{"compound": "hafnium chromium nitride Hf₂CrN₃", "space_group": "C2/c", "method": "MACE-MPA-0 (machine-learned potential)", "volume [A^3/atom]": 11}
{"compound": "CaMgHf2P4", "space_group": "P4/mmm", "system": "+6.75% shear strain between [110] and [001]", "method": "LAK", "N(E) within ~0.2 eV of EF [states/eV per atom]": 0.177, "elastic strain energy [meV atom⁻¹]": 15.75, "σ_shear [GPa]": 3.781}